Fm-3m ZrO2(110) on Pnma Cs2S(100) by r²SCAN+rVV10 -> work of separation 0.633 J/m2, shortest interatomic distance across the interface 2.57 Å, interface dipole (ID) 1.88 eV
Cmcm TaB(010) on Fm-3m Cu(110), fit 4 by r²SCAN+rVV10 -> work of separation 4.38 J/m2, shortest interatomic distance across the interface 2.10 Å, contact potential across the interface -0.487 eV
Nb(110) on ZrO2(101) (tetragonal zirconia structure) by r²SCAN+rVV10 (remark: this method failed a lab check: a work of adhesion's change between two substrates) -> work of separation 2.12 J/m2, work of adhesion (capped at twice the metal surface energy) 2.12 J/m2, wetting angle 98.3 degrees
Ia-3 La2O3(110) on R3m BaTiO3(11-20) by r²SCAN+rVV10 -> work of separation 1.07 J/m2, shortest interatomic distance across the interface 2.34 Å, interface dipole (ID) -1.63 eV
BiCuS2 (001) (Pnma)/ZnTe (100) (F-43m) by r²SCAN+rVV10 -> work of separation 0.342 J/m2, shortest interatomic distance across the interface 2.44 Å, interface dipole (ID) -0.352 eV
Rh (110) (Fm-3m)/Au (100) (Fm-3m), coincidence cell 3 by r²SCAN+rVV10 -> work of separation 3.25 J/m2, shortest interatomic distance across the interface 2.67 Å, contact potential across the interface -0.583 eV
P-3m1 SnS2(0001) on P-3m1 CaO2H2(0001) by r²SCAN+rVV10 -> work of separation 0.258 J/m2, shortest interatomic distance across the interface 2.87 Å, interface dipole (ID) 0.357 eV
YF3 (010) (Pnma)/Cu2ZnGeS4 (110) (I-42m) by r²SCAN+rVV10 -> work of separation 0.203 J/m2, shortest interatomic distance across the interface 2.17 Å, interface dipole (ID) -0.185 eV
GaAs (110) (F-43m)/ZnGa2O4 (110) (Fd-3m) by r²SCAN+rVV10 -> work of separation 1.15 J/m2, shortest interatomic distance across the interface 1.93 Å, interface dipole (ID) -0.0269 eV
Mo3B2 (110) (P4/mbm)/GaPO4 (0001) (P3121) by r²SCAN+rVV10 (remark: this method failed a lab check: work of separation) -> work of separation 2.57 J/m2
AlP (110) (F-43m)/AlF3 (10-14) (R-3c) by r²SCAN+rVV10 -> work of separation 1.03 J/m2, shortest interatomic distance across the interface 1.80 Å, interface dipole (ID) -1.40 eV
BaZrO3 (100) (Pm-3m)/GeTe (100) (Fm-3m) by r²SCAN+rVV10 -> work of separation 0.599 J/m2, shortest interatomic distance across the interface 3.17 Å, interface dipole (ID) 0.399 eV
AgAlS2 (101) (I-42d)/PbZrO3 (001) (Pbam) by r²SCAN+rVV10 -> work of separation 1.45 J/m2, shortest interatomic distance across the interface 1.76 Å, interface dipole (ID) 2.27 eV
CaHBr (001) (P4/nmm)/GaAs (100) (F-43m), coincidence cell 2 by r²SCAN+rVV10 -> work of separation 0.384 J/m2, shortest interatomic distance across the interface 3.05 Å, interface dipole (ID) -0.0297 eV
I4/mmm Ba2ZrS4(001) on P42/mnm SnO2(100) by r²SCAN+rVV10 -> work of separation 0.969 J/m2, shortest interatomic distance across the interface 2.46 Å, interface dipole (ID) -2.76 eV
P63/mmc WS2(0001) on Fm-3m SnTe(100) by r²SCAN+rVV10 -> work of separation 0.361 J/m2, shortest interatomic distance across the interface 3.51 Å, interface dipole (ID) 0.113 eV